KAlGeO4 [I-4, #82], lattice fixed to that of KAlSiO4 by SOGGA11 (remark: without LO-TO splitting) → ω_max(Γ) 914 cm-1
In2BAlSb2P2 [P1, #1] by PET-OMat-S (machine-learned potential) (remark: without LO-TO splitting) → ω_max(Γ) 640 cm-1
CsHSe3 [P2_1, #4] by r²SCAN (remark: without LO-TO splitting) → ω_max(Γ) 1654 cm-1
HgPb3Se3Te [R3m, #160] by PET-OMAD-S (machine-learned potential) (remark: without LO-TO splitting) → ω_max(Γ) 166 cm-1
211 MAX phase Ta2AlC, -1.2% isotropic strain within the (10-10) plane by r²SCAN (remark: without LO-TO splitting) → ω_max(Γ) 686 cm-1
Al2Ga2SbAs3 [Pmm2, #25], -0.75% isotropic strain within the (001) plane by HSE (remark: without LO-TO splitting) → ω_max(Γ) 385 cm-1
PtSe [P42/mmc] by GGA-PBEsol (remark: without LO-TO splitting) → ω_max(Γ) 284 cm-1
Fe2As2O7 [C2/m, #12], lattice fixed to that of Fe2P2O7 by GGA-PBEsol (remark: without LO-TO splitting) → ω_max(Γ) 901 cm-1
CaScZnGa [F-43m] by GGA-PBEsol (remark: without LO-TO splitting) → ω_max(Γ) 224 cm-1
CsRbH2I4 [I422] by GGA-PBEsol (remark: without LO-TO splitting) → ω_max(Γ) 902 cm-1
CaAl2S4 [P-42m, #111] by PBEsol+D3(BJ) (remark: without LO-TO splitting) → ω_max(Γ) 504 cm-1
Al2BNP2 [Cm] by r²SCAN (remark: without LO-TO splitting) → ω_max(Γ) 835 cm-1
CsCaLaCl6 [P312, #149], lattice fixed to that of CsCaLaBr6 by GGA-PBEsol (remark: without LO-TO splitting) → ω_max(Γ) 229 cm-1
Hf2SiGeO8 [I-4m2, #119] by HISS (remark: without LO-TO splitting) → ω_max(Γ) 1018 cm-1
ScInAl2N4 [R-3m, #166], at a pressure of 5 GPa by GGA-PBEsol (remark: without LO-TO splitting) → ω_max(Γ) 736 cm-1
Mg2BeSTe2 [Imm2, #44] by GGA-PBEsol (remark: without LO-TO splitting) → ω_max(Γ) 459 cm-1
BeIn2SnAs2P2 [C2, #5] by PET-OMat-S (machine-learned potential) (remark: without LO-TO splitting) → ω_max(Γ) 517 cm-1
Ge3P4 [P-43m, #215] by GGA-PBEsol (remark: without LO-TO splitting) → ω_max(Γ) 359 cm-1
MgScPdNi [F-43m, #216] by HSE (remark: without LO-TO splitting) → ω_max(Γ) 283 cm-1
BeCdSe2 [I-42d, #122] by PET-OMAD-S (machine-learned potential) (remark: without LO-TO splitting) → ω_max(Γ) 497 cm-1
Zn2Hg2SSe3 [P3m1, #156] by LDA+SOC (remark: without LO-TO splitting) → ω_max(Γ) 315 cm-1
Zr4P2Se3S [Pm, #6] by rVV10 (remark: without LO-TO splitting) → ω_max(Γ) 359 cm-1
LaNi2As2 [I4/mmm, #139] by LDA (remark: without LO-TO splitting) → ω_max(Γ) 258 cm-1
Ca5Se4Te [Immm, #71] by HSE (remark: without LO-TO splitting) → ω_max(Γ) 241 cm-1